Calculated properties

## Rb2ZrSe3 (Cmcm)
r2SCAN+rVV10 results
remark: without LO-TO splitting
ω_max(Γ): 304 1/cm